DFT results

A surface Mo atom (bonded to O and 10 Mo, and to Cl of the adsorbate; 1.1 Å below the adsorbate-free surface's top heavy atom; one of 3 alike) beside intact adsorbed TiCl4 on Mo(110)-(2×1) with 0.5 ML of O in threefold hollow sites (coverage 0.89 per nm²) was studied in RPBE ΔSCF on r²SCAN+rVV10 geometries (remark: its lab check passed, but had no case like this; partly dissociated, with a bond stretched by over 18%; at best metastable, as a reacted form is lower), where its Mo 3d5/2 binding energy (referenced to the Fermi level, calibrated to one measured line) equals 228.04 eV and its molybdenum 3d5/2 core-electron binding energy shift (ΔCEBE) from the same level in the substrate equals 0.15 eV.